Q: What does hybrid DFT (HSE06) give for CuMg30AlO32 (P4/mmm)?
A: The calculated density is 3.73 g/cc and the energy above the convex hull of competing phases is 22 meV/atom.

Q: What does DFT-PBEsol give for HfTa<sub>5</sub>Mo<sub>6</sub> (Immm, No. 71)?
A: The calculated density is 13.91 g/cc, the energy above the convex hull of competing phases is 29 meV/atom and the density of states at the Fermi level is 0.78 per eV per atom.

Task: estimate the DFT (r2SCAN) result for Ge32PoSe31 (Pm-3m).
Answer: calculated density 5.76 g/cc, energy above the convex hull of competing phases 108 meV/atom and cohesion energy 3.32 eV atom⁻¹

Task: estimate the DFT (r2SCAN) result for BaPd<sub>2</sub>O<sub>4</sub> (I4<sub>1</sub>/a, No. 88).
Answer: calculated density 6.73 g/cc, energy above the convex hull of competing phases 76 meV/atom, cohesion energy 4.37 eV atom⁻¹ and density of states at the Fermi level 0.46 per eV per atom

Q: What does r2SCAN+rVV10 give for AgIn16Ga15Sb32 (I-4m2)?
A: The calculated density is 5.67 g/cc, the energy above the convex hull of competing phases is 34 meV/atom, the cohesion energy is 2.98 eV atom⁻¹ and the density of states at the Fermi level is 0.21 per eV per atom.

Q: What does r2SCAN+U give for Ti2VO4 (C2/c)?
A: The calculated density is 4.44 g/cc and the energy above the convex hull of competing phases is 54 meV/atom.

Q: What does hybrid DFT (HSE06) give for Ba<sub>3</sub>Nb<sub>4</sub>O<sub>12</sub> (Im-3m, No. 229)?
A: The calculated density is 6.18 g/cc and the energy above the convex hull of competing phases is 25 meV/atom.

Task: estimate the DFT (r2SCAN) result for Sc<sub>8</sub>C<sub>4</sub>N (R-3m, No. 166).
Answer: calculated density 3.40 g/cc, energy above the convex hull of competing phases 36 meV/atom, cohesion energy 6.00 eV atom⁻¹ and density of states at the Fermi level 0.21 per eV per atom

Task: estimate the DFT (r2SCAN) result for ScPtCd (Cmcm).
Answer: calculated density 10.34 g/cc, energy above the convex hull of competing phases 1 meV/atom, cohesion energy 4.48 eV atom⁻¹ and density of states at the Fermi level 0.58 per eV per atom

Task: estimate the DFT (r2SCAN) result for CuGa2AsSe2 (I-4m2).
Answer: calculated density 5.45 g/cc, energy above the convex hull of competing phases 12 meV/atom and cohesion energy 3.43 eV atom⁻¹

Task: estimate the DFT (r2SCAN) result for CaPt<sub>3</sub>Ge (P4mm, No. 99).
Answer: calculated density 12.53 g/cc, energy above the convex hull of competing phases -17 meV/atom, cohesion energy 5.44 eV atom⁻¹ and density of states at the Fermi level 0.23 per eV per atom

Task: estimate the DFT (r2SCAN) result for Sc<sub>6</sub>Al<sub>2</sub>O (P-3m1, No. 164).
Answer: calculated density 3.28 g/cc, energy above the convex hull of competing phases 4 meV/atom, cohesion energy 4.80 eV atom⁻¹ and density of states at the Fermi level 0.62 per eV per atom

Q: What does r2SCAN+rVV10 give for Ag<sub>2</sub>HgSnSe<sub>2</sub>S<sub>2</sub> (C2, No. 5)?
A: The calculated density is 6.09 g/cc, the energy above the convex hull of competing phases is 28 meV/atom and the cohesion energy is 3.02 eV atom⁻¹.

Task: estimate the DFT (r2SCAN) result for SrMg<sub>16</sub>Al<sub>12</sub> (I-43m, No. 217).
Answer: calculated density 2.27 g/cc, energy above the convex hull of competing phases 19 meV/atom, cohesion energy 2.53 eV atom⁻¹ and density of states at the Fermi level 0.34 per eV per atom

Task: estimate the DFT (r2SCAN) result for HfWO4 (Cmmm).
Answer: calculated density 9.80 g/cc, energy above the convex hull of competing phases 193 meV/atom, cohesion energy 7.05 eV atom⁻¹ and density of states at the Fermi level 0.25 per eV per atom

Task: estimate the r2SCAN0 result for Ba<sub>24</sub>Sr<sub>7</sub>MgO<sub>32</sub> (R3m, No. 160).
Answer: calculated density 5.73 g/cc and energy above the convex hull of competing phases 58 meV/atom

Q: What does DFT (r2SCAN) give for CaB<sub>2</sub>C<sub>6</sub> (P6/mmm, No. 191)?
A: The calculated density is 2.16 g/cc, the energy above the convex hull of competing phases is 34 meV/atom, the cohesion energy is 6.89 eV atom⁻¹ and the density of states at the Fermi level is 0.04 per eV per atom.

Task: estimate the r2SCAN+rVV10 result for Tl<sub>2</sub>SnAs<sub>2</sub>O<sub>6</sub> (P-3m1, No. 164).
Answer: calculated density 7.04 g/cc, energy above the convex hull of competing phases 17 meV/atom and cohesion energy 4.22 eV atom⁻¹

Q: What does DFT (r2SCAN) give for KLaSiO<sub>4</sub> (Pnma, No. 62)?
A: The calculated density is 3.97 g/cc, the energy above the convex hull of competing phases is 52 meV/atom and the cohesion energy is 6.12 eV atom⁻¹.

Q: What does DFT (r2SCAN) give for Ba<sub>2</sub>SrV<sub>2</sub>O<sub>8</sub> (R3m, No. 160)?
A: The calculated density is 4.96 g/cc, the energy above the convex hull of competing phases is 9 meV/atom and the cohesion energy is 6.05 eV atom⁻¹.

Task: estimate the DFT (r2SCAN) result for TaBe (Cmcm, No. 63).
Answer: calculated density 12.09 g/cc, energy above the convex hull of competing phases 13 meV/atom, cohesion energy 6.09 eV atom⁻¹ and density of states at the Fermi level 0.60 per eV per atom

Q: What does r2SCAN+rVV10 give for Cd<sub>3</sub>Pd(H<sub>2</sub>PO<sub>3</sub>)<sub>8</sub>·4H<sub>2</sub>O (P1, No. 1)?
A: The calculated density is 3.02 g/cc, the energy above the convex hull of competing phases is 71 meV/atom and the cohesion energy is 4.11 eV atom⁻¹.

Task: estimate the r2SCAN+U result for Cs<sub>2</sub>CoO<sub>3</sub> (Cmcm, No. 63).
Answer: calculated density 4.61 g/cc and energy above the convex hull of competing phases 19 meV/atom

Q: What does DFT (r2SCAN) give for Sc<sub>3</sub>ZrO<sub>6</sub> (P2<sub>1</sub>/m, No. 11)?
A: The calculated density is 4.83 g/cc, the energy above the convex hull of competing phases is 70 meV/atom, the cohesion energy is 7.16 eV atom⁻¹ and the density of states at the Fermi level is 0.06 per eV per atom.

Task: estimate the DFT (r2SCAN) result for MoMn<sub>3</sub>B<sub>4</sub> (Pm, No. 6).
Answer: calculated density 6.93 g/cc, energy above the convex hull of competing phases 32 meV/atom, cohesion energy 5.46 eV atom⁻¹ and density of states at the Fermi level 0.33 per eV per atom

Task: estimate the r2SCAN+rVV10 result for BiGeTe<sub>3</sub> (R-3, No. 148).
Answer: calculated density 6.48 g/cc and cohesion energy 2.99 eV atom⁻¹

Task: estimate the DFT (r2SCAN) result for strontium thorate (SrThO<sub>3</sub>) (Pnma, No. 62).
Answer: calculated density 7.19 g/cc, energy above the convex hull of competing phases 76 meV/atom and cohesion energy 6.88 eV atom⁻¹
In the lab, it shows a density of 7.07 g/cm³ (orthorhombic perovskite, theoretical density).

Q: What does r2SCAN+rVV10 give for CaGe<sub>2</sub>O<sub>5</sub> (Cmce, No. 64)?
A: The calculated density is 5.11 g/cc, the energy above the convex hull of competing phases is 98 meV/atom and the cohesion energy is 5.33 eV atom⁻¹.
Measurements on CaGe2O5 (phase not stated) find a density of 4.86 g/cm³.

Task: estimate the DFT (r2SCAN) result for Rb<sub>2</sub>NiAs<sub>2</sub> (Cmcm, No. 63).
Answer: calculated density 4.34 g/cc, energy above the convex hull of competing phases -27 meV/atom and cohesion energy 2.90 eV atom⁻¹

Q: What does DFT (r2SCAN) give for sperrylite (platinum diarsenide)?
A: The calculated density is 10.56 g/cc, the energy above the convex hull of competing phases is -328 meV/atom and the cohesion energy is 4.40 eV atom⁻¹.
In experiments on PtAs2 (Pa-3), the density is 10.6 g/cm³ (sperrylite, natural mineral).

Task: estimate the DFT (r2SCAN) result for HfTaSe4 (Pm).
Answer: calculated density 7.51 g/cc, energy above the convex hull of competing phases 136 meV/atom, cohesion energy 5.18 eV atom⁻¹ and density of states at the Fermi level 0.16 per eV per atom

Task: estimate the r2SCAN+U result for Li<sub>9</sub>V<sub>21</sub>O<sub>40</sub> (I-4, No. 82).
Answer: calculated density 4.14 g/cc and energy above the convex hull of competing phases 22 meV/atom